First-principles data

Within r²SCAN + spin-orbit coupling, holes in Ga4Sb3As (P-43m) (remark: The undoped crystal's own electrons and holes change the coefficient by 10 μV/K or more up to 10¹⁹ per cm³ at 300 K, up to 10¹⁹ at 600 K and up to 10²⁰ at 900 K, and the second set's often at heavier doping and lower temperature too. Those values, of which some even have their sign reversed, hang on the overlap, and on giving electrons and holes the same relaxation time. r2SCAN can close a real gap. HSE06 gives these bands a gap of 0.27 eV) is found to have a peak τ-scaled power factor σS²/τ at 300 K under the constraint abs(S) ≥ 100 μV K⁻¹ of 3.6 ×10¹⁰ W/(m K² s), a peak τ-scaled power factor σS²/τ at 600 K under the constraint abs(S) ≥ 100 μV K⁻¹ of 14 ×10¹⁰ W/(m K² s) and a peak τ-scaled power factor σS²/τ at 900 K under the constraint abs(S) ≥ 100 μV K⁻¹ of 33 ×10¹⁰ W/(m K² s).